AlF6Li2Na in R-3
functional: r2SCAN+rVV10
ρ: 2.89 g/cc
decomposition energy (negative if stable): 27 meV per atom
crystal binding energy relative to isolated atoms: 4.81 eV/atom

CaIn2 in P63/mmc
functional: r²SCAN
flat-surface absorptance averaged over the solar spectrum: 41 %
−ε_1/ε_2 at 555 nm: 0.00
reflectance at 555 nm: 69 %
daylight transmittance at a film thickness of 10 nm: 10 %
polarised reflectance contrast ΔR at 555 nm: 9 points

NiO3Y in C2/m
functional: r2SCAN+U
atomic volume: 10.6 Å^3/atom

Sr2ZrGeO6 in I4/m
functional: r²SCAN
remark: without LO-TO splitting
ω_max(Γ): 826 1/cm

BiHgS4Sb in Cm
functional: HSE
computed direct band gap: 1.52 eV

HO2Sc in R3m
functional: r²SCAN
magnetic moment per atom: 0.00 μ_B/atom

BiISr in I4/mmm
functional: r2SCAN+rVV10
ρ: 6.69 g/cc
decomposition energy (negative if stable): -37 meV per atom
crystal binding energy relative to isolated atoms: 3.35 eV/atom
D(E_F): 0.18 per eV per atom

Ca2PN3 in Cmc21
functional: r²SCAN
magnetic moment per atom: 0.00 μ_B/atom

K2O7Sn2Ti2 in P-3m1
functional: r²SCAN
ΔE_f: -2.47 eV/atom

CuK2NbSe4 in Fddd
functional: r2SCAN+rVV10
static ε_r: 8.1

CuS in R-3m
functional: r2SCAN+rVV10
ρ: 4.66 g/cc
decomposition energy (negative if stable): 113 meV per atom
crystal binding energy relative to isolated atoms: 3.78 eV/atom
D(E_F): 0.57 per eV per atom
expt.: CuS (P63/mmc): cohesive energy 670.2 kJ/mol (298 K); CuS (covellite, P63/mmc): density 4.7 g/cm³

inverse perovskite CInSc3
functional: r²SCAN
width of the hyperbolic energy window: 0.00 eV
C*_ab: 9
CIE L*: 74
a* (CIE 1976 L*a*b*): -1
CIE 1976 colour parameter b*: -9
flat-surface absorptance averaged over the solar spectrum: 54 %